Computed values

We ran r2SCAN+rVV10 on In7AsP6 (space group R3) and found that its formation energy from the elements is -0.4 eV/atom.

We ran PBEsol on orthorhombic lead hafnate (space group No. 62) and found that its formation energy from the elements is -2.6 eV/atom.

When Rb3Sc2AlF12 (space group P-1) is calculated with r2SCAN, the formation energy from the elements is -3.8 eV/atom.

When Y11W12SiO48 (space group P1) is calculated with HSE06, the formation energy from the elements is -2.6 eV/atom.